[optB88-vdW] monoclinic GeSeS (#9) (remark: doubtful: it includes the strain energy of another functional's geometry): enthalpy of mixing ΔH_mix from the Fdd2 end members GeSe2 and GeS2 = 0.039 meV atom⁻¹